MnNiSn (P63/mmc), (11-20) surface, 6.5 Å film; r2SCAN+rVV10; magnetic moment per atom 1.4 μ_B/atom
L12 Pt3Ag (Pm-3m), Re(Ag), sublattice concentration 1/8; GGA-PBEsol; DOS within ~0.4 eV of EF 0.914 states/eV per atom
rhombohedral Y5Hf3As8 (R-3m), P(As) (next to 3 Hf and 3 Y), sublattice concentration 1/16; MACE-MPA-0 (machine-learned potential); ΔE_sub -0.3 eV
monoclinic AgBi2S3Cl (P2_1/m); LAK; calculated bandgap energy 1.1 eV
trigonal RbLiPbCl6 (P312), (11-20)-oriented surface, 6.6 Å thick film; HSE; surface formation energy 0.1 J m⁻²
tetragonal Ca4AlSn3 (I4/mcm); GGA-PBEsol (remark: without LO-TO splitting); ω_max(Γ) 256 cm-1
orthorhombic CrZrTaC3 (Imm2), (010)-oriented surface, 6.7 Å thick film; HSE; calculated bandgap energy 0.0 eV
trigonal Cd3S2Te (P3m1); HISS+SOC; calculated bandgap energy 0.8 eV